## La4Mn5As8 [Amm2]
PBE results
magnetic moment: 0.17 μB/atom

## ordered Hf0.25Zr0.75Se2 [No. 65]
PBEsol results
lattice constant a: 8.294 Å
lattice constant b: 13.23 Å
lattice constant c: 4.929 Å
density: 6.655 g/cm³
mean distance to the nearest neighbour: 2.744 Å

## CuF2 [Pbca]
LDA+U results
magnetic moment: 0.00 μB/atom

## Y2CN [R-3m]
PBE results
remark: without LO-TO splitting
highest zone-center phonon: 527 cm-1

## CdGeSb2Se5 [No. 156], -0.5% biaxial strain parallel to (0001)
rev-vdW-DF2 results
strain normal to the (0001) plane: 0.525 %

## ordered In0.25Al0.75P0.5As0.5 [No. 25], +3% biaxial strain parallel to (010)
PBE results
hole mass (harmonic mean over directions): 0.208 m_e
energy relative to the unstrained cell: 18.27 meV/atom
mean in-plane stress, positive in tension: 4.038 GPa

## tetragonal BiOI
optB88-vdW results
remark: doubtful
hole mass (harmonic mean over directions): 0.645 m_e

## ordered Sn0.25Si0.75 [No. 164], -0.5% biaxial strain parallel to (10-10)
PBEsol results
remark: without LO-TO splitting
highest zone-center phonon: 472 cm-1